Computed values

| Formula | System | Theory | Remark | Result |
|---|---|---|---|---|
| reaction Hf(MeCp)(NH)* → Hf(MeCp)N* + H* on Hf/N-terminated HfN(100) | - | r²SCAN+rVV10//rev-vdW-DF2 | the same calculation in rev-vdW-DF2 missed its lab check; the barrier may be too low, as DFT didn't follow the whole path | intrinsic activation energy of the surface step, from the adsorbed reactant 1.01 eV |
| RuCl(CO)(ads) → Ru(CO)(ads) + Cl(ads) on RuAl(110) with mixed Al/Ru termination | - | optB88-vdW//rev-vdW-DF2 | the same calculation in rev-vdW-DF2 missed its lab check | intrinsic activation energy of the surface step, from the adsorbed reactant 0.48 eV |
| splitting of surface-bound SiHCl3 into surface-bound SiHCl2 and one chlorine adatom on the Si termination of C54-TiSi2(111) precovered with N(CH3)2 at an areal density of 3.7 nm⁻² | 1.36 nm² surface supercell | optB88-vdW//rev-vdW-DF2 | the same calculation in rev-vdW-DF2 missed its lab check on clean surfaces' barriers; the barrier may be too high, as the path starts above the reactants' lowest state; the surface itself rearranges; only an estimate, as no saddle converged | intrinsic activation energy of the surface step, from the adsorbed reactant 1.15 eV; TS energy vs. gas-phase reactant 0.62 eV |
| Si2H6* → 2 SiH3* at the Si-terminated tetragonal MoSi2(112) surface covered beforehand by 4.8 Cl per square nanometre | 1.24 nm² surface supercell | rev-vdW-DF2 | this method missed its lab check on clean surfaces' barriers; the surface itself rearranges; the layer rearranges into a higher form than its reference, and a lower one may exist; DFT didn't follow the whole path; further bonds break past the saddle | intrinsic activation energy of the surface step, from the adsorbed reactant 0.88 eV; reverse activation barrier from the separately adsorbed products 1.24 eV; TS energy vs. gas-phase reactant 0.55 eV; change in transition-state energy from the clean surface, with both energies relative to the gas 0.38 eV |
| the reaction H2* → 2 H* on Al/Sc-terminated Al3Sc(111) precovered with 6.0 I per nm² | 1.16 nm² cell | optB88-vdW//rev-vdW-DF2 | the same calculation in rev-vdW-DF2 missed its lab check on clean surfaces' barriers | intrinsic activation energy of the surface step, from the adsorbed reactant 0.53 eV; reverse activation barrier from the separately adsorbed products 1.08 eV; TS energy vs. gas-phase reactant 0.47 eV |
| cleavage of CCHCC* into CHCC* and C* on Al/Cu-terminated θ-CuAl2(101) | - | RPBE//rev-vdW-DF2 | the surface itself rearranges | intrinsic activation energy of the surface step, from the adsorbed reactant 0.99 eV |
| the reaction CH3CHC* → CH2CHC* + H* on Rh(100) | - | RPBE//rev-vdW-DF2 | - | intrinsic activation energy of the surface step, from the adsorbed reactant 0.71 eV |
| the reaction [CH3][N]1[Si]2[N]([CH3])[C]12[CH3]* → cyclo[C(CH3)N(CH3)SiN(CH3)]* on Ni(111) | - | rev-vdW-DF2 | this method missed its lab check; an earlier saddle may be higher; further bonds break past the saddle | intrinsic activation energy of the surface step, from the adsorbed reactant 0.82 eV |